a-InGaZnO4 at a low density of 4.75 g/cm³, O atom (bonded to 1 In, 1 Ga and 1 Zn; 2.43 Å from the defect) at an O vacancy holding one H (charge -1; as H on metal; the missing O was bonded to 2 In, 1 Ga and 1 Zn; nearest metals Zn at 2.1 Å, Ga at 2.2 Å, In at 2.6 Å, Ga at 3.2 Å and In at 3.2 Å) by HSE06 on r2SCAN geometries (remark: such values missed their lab check; a learned potential made the glass; it may ionize in a larger cell; metals trap two of the electrons, and in HSE06 such forms are almost never as stable as charge +1; includes a lasting rearrangement of the glass) => quadrupole coupling C_Q of ¹⁷O 5.26 MHz
m-ZrO2, palladium interstitial (Pd_i) by r2SCAN with HSE06 band edges (remark: a lower state may be missing; a further charge may be stable) => lowest stable charge 0.00 e